First-principles data

Formula  Symmetry  Method  Result
Cu-Au-Al compound Cu4Au5Al  No. 123  r2SCAN  average net Bader charge per Cu atom 0.36 e; average net Bader charge per Au atom -0.68 e; average net Bader charge per Al atom 1.99 e
Li6NIBr2  No. 12  r2SCAN  average net Bader charge per Li atom 0.88 e; average net Bader charge per N atom -2.49 e; average net Bader charge per I atom -0.91 e; average net Bader charge per Br atom -0.94 e
NiGeP  No. 14  r2SCAN  average net Bader charge per Ni atom -0.03 e; average net Bader charge per Ge atom 0.41 e; average net Bader charge per P atom -0.37 e
rhodium copper antimonide (Rh4Cu3Sb)  No. 139  r2SCAN  average net Bader charge per Rh atom -0.35 e; average net Bader charge per Cu atom 0.22 e; average net Bader charge per Sb atom 0.74 e
Sc-Ir-Al compound Sc4Ir5Al  No. 123  r2SCAN  average net Bader charge per Sc atom 1.63 e; average net Bader charge per Ir atom -1.73 e; average net Bader charge per Al atom 2.13 e
discandium trisulfide (Sc2S3)  No. 148  r2SCAN  average net Bader charge per Sc atom 1.88 e; average net Bader charge per S atom -1.26 e
gadolinium ruthenium silicide (GdRu2Si2)  No. 139  r2SCAN  average net Bader charge per Gd atom 1.67 e; average net Bader charge per Ru atom -1.09 e; average net Bader charge per Si atom 0.25 e
Pd8Cu2Ag  C2/m  r2SCAN  average net Bader charge per Pd atom -0.09 e; average net Bader charge per Cu atom 0.28 e; average net Bader charge per Ag atom 0.14 e
Sr-Au-Al compound SrAu6Al  No. 166  r2SCAN  average net Bader charge per Sr atom 1.54 e; average net Bader charge per Au atom -0.60 e; average net Bader charge per Al atom 2.06 e
C16H20MnN10O4S2  No. 2  r²SCAN+rVV10  average net Bader charge per Mn atom 1.58 e; average net Bader charge per C atom 0.53 e; average net Bader charge per O atom -1.27 e; average net Bader charge per N atom -1.16 e; average net Bader charge per H atom 0.32 e; average net Bader charge per S atom 0.13 e
Ca2In5Sn  Pbam  r2SCAN  average net Bader charge per Ca atom 1.30 e; average net Bader charge per In atom -0.38 e; average net Bader charge per Sn atom -0.73 e
strontium calcium lanthanum telluride (Sr3Ca2LaTe6)  No. 12  r²SCAN+rVV10  average net Bader charge per Sr atom 1.45 e; average net Bader charge per Ca atom 1.47 e; average net Bader charge per La atom 1.62 e; average net Bader charge per Te atom -1.48 e
francium lithium gallium fluoride (Fr2LiGa3F12)  No. 166  r2SCAN  average net Bader charge per Fr atom 0.96 e; average net Bader charge per Li atom 0.93 e; average net Bader charge per Ga atom 2.21 e; average net Bader charge per F atom -0.79 e
Ba2AmOsO6  Fm-3m  r2SCAN  average net Bader charge per Ba atom 1.58 e; average net Bader charge per Am atom 2.09 e; average net Bader charge per Os atom 2.26 e; average net Bader charge per O atom -1.25 e
Ba-Mg-In compound Ba4MgIn2  No. 166  r2SCAN  average net Bader charge per Ba atom 1.02 e; average net Bader charge per Mg atom -0.38 e; average net Bader charge per In atom -1.86 e
ScVO8Se2  No. 14  r2SCAN  average net Bader charge per Sc atom 2.19 e; average net Bader charge per V atom 2.25 e; average net Bader charge per Se atom 2.14 e; average net Bader charge per O atom -1.09 e